First-principles data

compound	symmetry	system	method	result
cubic KI (potassium iodide)	Pm-3m	ε_biax = +2.4% in the (110) plane, all other strains zero	PET-OMAD-S+D3(BJ) (machine-learned potential)	energy relative to the unstrained cell 4.812 meV/atom; mean in-plane stress, positive in tension 0.859 GPa
orthorhombic ScTaO4 (scandium tantalate)	Pnc2	uniaxial strain ∥ [001]: +1.6%	DFT (r2SCAN)	energy relative to the unstrained cell 1.662 meV/atom; uniaxial stress, positive in tension 2.856 GPa
orthorhombic ordered In0.6Al0.4As0.4Sb0.6	Imm2	uniaxial strain ∥ [001]: -2%	DFT (PBE)	energy relative to the unstrained cell 1.718 meV/atom; uniaxial stress, positive in tension -0.861 GPa
rhombohedral ordered LiCd0.5Zn0.5F3	R3	ε_biax = -1.5% in the (11-20) plane, all other strains zero	vdW-DF2	energy relative to the unstrained cell 2.136 meV/atom; mean in-plane stress, positive in tension -2.193 GPa